[LDA] Na5Cl4Br (space group R-3m), +2.4% biaxial strain in the (0001) plane: mean electron effective mass = 0.36 electron masses
[LDA] CaBaTi2O6 (space group P4/mmm) (remark: doubtful: it includes the strain energy of another functional's geometry): formation energy = -3.49 eV per atom
[PET-OMat-S (machine-learned potential)] InSbSTe2, two-dimensional (2D) nanosheet: formation energy = -0.19 eV per atom
[PBE] ZrNbCN (space group P4/mmm): density of states within about 0.2 eV of the Fermi level = 0.375 states/eV per atom, mean Fermi velocity = 7.601 10⁵ m/s